Calculated properties

[DFT (r2SCAN)] amorphous GaZnO_x (Ga/Zn = 1/2), O atom (neighbours Ga at 1.88 Å (which has 4 O), Ga at 1.88 Å (4 O), Zn at 2.04 Å (3 O); 3.13 Å from the defect) at an O vacancy with one H 2.4 Å away (charge -1; as H on metal; the missing O was bonded to 1 Ga and 3 Zn; the metals nearest to the vacant site are Zn at 1.6 Å, Ga at 1.8 Å, Zn at 2.0 Å, Zn at 2.5 Å and Zn at 3.5 Å) (remark: not checked against measurements; a learned potential made the glass; metals trap two of the electrons, and in HSE06 such forms are almost never as stable as charge +1; without the cell's charged background, about 0.2 eV higher per unit of positive charge; with the core hole its sign may differ): initial-state oxygen 1s core-electron binding energy minus its mean value in the film without defects = -0.09 eV, O 1s binding energy shift without final-state effects, relative to the same atom in the absence of the defect = -0.27 eV
[a mean-field microkinetic model on rev-vdW-DF2 (worse than guessing on published processes)] Co on Co(0001) by thermal ALD, Co(C5H4Et)2 pulse, then O2 pulse, then CH3OH pulse, doses: 10 Pa for 2 s then 100 Pa for 10 s then 100 Pa for 10 s, with 5 s purges (remark: this model missed its lab check; may miss an oxide, with no Hubbard U; the model has no sink for the precursor's carbon, so any that stays limits growth; saturation is unsure, as dense layers rebuild the surface; rests on which adsorbates are assumed to crowd each other; the precursor may go on decomposing, so the real window may end far lower; the film may be impure): minimum temperature of the ALD window, scanned from 50 to 400 °C = 200 °C
[r²SCAN molecular dynamics] adsorbate-free buckled-dimer Si(100)-p(2×2) surface, one impact of a neutral 35 eV Ar atom, normal-incidence trajectory aimed 0.1 Å off the centre of the widest gap between topmost atoms, 2.00 Å from Si 1.4 Å below the top and 0.10 Å from Si 2.7 Å below the top, slab at 0 K (remark: one trajectory, not a mean): nearest approach of the impinging particle to any silicon atom = 1.48 Å, maximum recoil energy of any Si target atom = 22.44 eV
[PW6B95-D3(BJ)//ωB97X-D3(BJ)] reactant complex of the gas-phase ligand exchange Cu(dmap)2 + BCl3 → Cu(dmap)Cl + BCl2OCH(CH2N(CH3)2)(CH3), doublet; dmap: 1-dimethylamino-2-propoxide (remark: not checked against measurements): relative enthalpy at 298 K (vs. separated reactants) = -174.5 kJ mol⁻¹
[DFT (LDA)] polar orthorhombic (Pca21) HfO2 with uncompensated vacancies on 3.12% of the O sites, clamped to the polar phase's (001) plane at -2% biaxial strain, in its own lowest orientation, Hf32O62 cell (remark: not checked against measurements): short lattice constant of the pseudocubic cell = 4.874 Å, intermediate pseudo-cubic cell parameter = 5.079 Å, max(apc, bpc, cpc) = 5.192 Å
[hybrid DFT (HSE06)] HfO2 (Pca21), W on Hf's site, charge 0, spin 1, about C1 symmetry, nucleus: Hf with 7 O at 2.03 to 2.27 Å, 3.39 Å from the atom with the most spin (remark: hardly checked against measurements for such a metal; the electron may be partly the host's own; the isotropic part lacks core polarization): ¹⁷⁷Hf Fermi contact hyperfine interaction = 6.44 MHz, axial part (A∥ − A_iso)/2 of the ¹⁷⁷Hf hyperfine tensor = 0.27 MHz
[r²SCAN-D4//ωB97X-D3(BJ)] gas-phase metathesis CpNi(C₃H₅) + SiCl(CH3)3 → CpNiCl + Si(CH2CHCH2)(CH3)3 (remark: not checked against measurements; DFT didn't confirm the whole path; part of the path wasn't followed, so the barrier may be higher): activation enthalpy ΔH‡ at 298 K relative to separated reactants (singlet pathway) = 154.7 kJ mol⁻¹
[rev-vdW-DF2] unpassivated (001) face of β-Mo2N, ordered monolayer of the thiol C12H26S (R-SH → RS* + ½ H2, R = dodecyl) (remark: not checked against measurements; r2SCAN+rVV10's magnetism here may be an artefact; the uncoated surface has a lower, rebuilt form; a small difference, which magnifies errors): ΔE_rxn per additional molecule for a coverage change from 3.69 to 5.54 nm⁻² (exothermic if negative) = -2.7 eV
[r²SCAN+rVV10] short-circuited RuAl(110)/Hf0.5Zr0.5O2(001)/RuAl(110) capacitor with a ferroelectric Pca2_1 film, 8 cation planes thick, ordered alloy, CsCl-type RuAl strained to fit the film, abrupt single-domain model, polarization counted from cubic fluorite, with 1/2 O removed and 1/2 N added for each outermost cation at its top interface, polarized away from the top interface, planes counted from the interface that the polarization points away from (remark: not checked against measurements): average atoms-in-molecules (AIM) charge per cation in cation layer 7 = 2.66 e, average atoms-in-molecules (AIM) charge per cation in cation layer 8 = 2.34 e
[r²SCAN-D4/SMD//B3LYP-D4 with 12 explicit outer waters] the aqueous equilibrium [MoO3(OH)]⁻ + C6H6O3 ⇌ [MoO3(C6H5O3)(H2O)]⁻, ligand, in any protonation state: maltolate (remark: not checked against measurements, and ωB97M-V/SMD's mean absolute error on binding constants is 2.5 log units): decimal logarithm of the equilibrium constant K at 25 °C = 2.8
[rev-vdW-DF2 with HSE06 band edges] rhombohedral perovskite LaAlO3, phosphorus interstitial (P_i), chemical potentials referenced to the elemental phases (remark: a lower state may be missing; not checked against measurements): E_form (EF at midgap) = 6.89 eV, stable charge state q at midgap EF = 3 e
[TASK] ordinary Si-Si bond with one extra N, near the interface of Si4O5N2 with Si(001), in the amorphous Si4O5N2, 0.1 Å away from interface 2 (remark: one site in one model; the defect moves or rebonds away from this site; the same calculation in HSE06 missed its lab check): (0/-1) charge transition level above the Si VBM = 0.53 eV
[LDA on r²SCAN+rVV10 geometries] freestanding (0001)-oriented α-Al2O3 (corundum structure, R-3c) film 7 cation layers thick, subsurface-doped with 1 In for Al per 78 Å² cell (second cation layer), 2×2, clean, cell for indices 4.8 × 4.8 × 13.0 Å (remark: not checked against measurements): solution energy (taking up bixbyite In2O3 and giving off corundum) = 1.108 eV per In, change in E_vac(dopant side) − E_vac(far side) due to doping = -0.10 eV
[RPBE at r²SCAN's lattice] GaAs, oxygen substituting for arsenic (O_As), charge +1, C3v symmetry, local vibrational mode: the highest of 2, 2-fold degenerate: harmonic vibrational frequency (64-site supercell, single k-point) = 375 1/cm
[r²SCAN+rVV10] unpassivated, adsorbate-free Ge(001) surface, 2×1, neutral Bi atom on Ge's site, surface supercell of 1.28 nm² (remark: includes a rearrangement of the surface): ⟨d(Bi–host)⟩ for the bonds of Bi in the top atomic layer = 2.80 Å
[DFT (r2SCAN)] Ru_Mo at the (114)[1-10] symmetric tilt grain boundary in C11b MoSi2, areal solute density 1/0.81 nm⁻² (remark: not checked against measurements): energy change on moving the solute from a substitutional site in bulk MoSi2 to the most stable segregation site = -1.07 eV
[ωB97M-V//r²SCAN+rVV10] fluorine-terminated m-ZrO2(-111) with a F surface density of 18.0 nm⁻², ligand transfer F* + SOCl2 → Cl* + SOFCl, which hands Cl to a top Zr atom (originally bonded to 5 F and 3 O), cell area 1.33 nm² (remark: not checked against measurements; the starting site has a lower form; the surface is metastable, as it has a lower form): adsorption energy of the unreacted molecule (negative = exothermic) = -0.86 eV
[PBEsol on r²SCAN geometries] Hf (P63/mmc), Ga on Hf's site (remark: not checked against measurements): E_sol(Ga) vs. bulk Ga = -0.66 eV
[DFT (PBEsol)] SiO2(101) (α-cristobalite, 4.9 single silanols/nm²), band of the symmetric C-H stretch of CH3 bonded to O (one mode per cell) at the reacting site after the step O-H* + SiMe3(OMe) → O-SiMe2(OMe)* + CH4, simulation cell of 1.6 nm² (remark: such values missed their lab check in r2SCAN+rVV10; the product may have lower forms): harmonic frequency = 2935 1/cm
[optB88-vdW//rev-vdW-DF2] CH3CCHCCH* → CH2CCHCCH* + H* on the Al-terminated NiAl(100) surface (remark: the same calculation in rev-vdW-DF2 missed its lab check): forward barrier Ea,fwd, referenced to the adsorbed reactant = 0.90 eV
[DFT (r2SCAN)] amorphous GaZnO_x (Ga/Zn = 1/5), O atom (neighbours Ga at 1.88 Å (which has 4 O), Zn at 1.95 Å (4 O), Zn at 1.99 Å (4 O), Zn at 2.24 Å (5 O); 2.49 Å from the defect) at an O vacancy with one H 2.4 Å away (charge -1; as H on metal; the missing O was bonded to 4 Zn; the metals nearest to the vacant site are Zn at 1.6 Å, Zn at 1.6 Å, Zn at 1.8 Å, Zn at 2.3 Å and Zn at 3.2 Å) (remark: such values missed their lab check; a learned potential made the glass; the structure isn't a minimum in HSE06; it may ionize in a larger cell; metals trap two of the electrons, and in HSE06 such forms are almost never as stable as charge +1): oxygen-17 quadrupolar coupling C_Q = -3.37 MHz, asymmetry parameter η of the electric field gradient tensor = 0.56
[PBEsol on HSE06 geometries] 4H-SiC (P63mc), B on Si's site next to Be on Si's site, 4H polytype, charge 0, spin 1/2, on the hexagonal site of Si and the hexagonal site of Si, about C1 symmetry, nucleus: Si with 4 C at 1.86 to 1.90 Å, 1.86 Å from the atom with the most spin (remark: the cell is far too small for this state): atomic spin population (Voronoi partitioning) = 0.001 electrons
[ωB97X-D3(BJ)] the gas-phase addition CrO2Cl2 + HI → CrO(OH)Cl2I (remark: hybrids probably favor this open-shell state too much): Hirshfeld atomic charge q(Cr) in the product = 0.58 e
[ωB97X-D3(BJ)] the gas-phase abstraction RhH(PF3)4 + Cl → Rh(PF3)4 + HCl: Hirshfeld charge of Rh in the first product = -0.02 e, Cl-H bond length in the second product (bond formed by the reaction) = 1.28 Å, Cl–H Mayer bond order in the second product (new bond) = 0.99, Hirshfeld atomic charge of Cl in the second reaction product = -0.13 e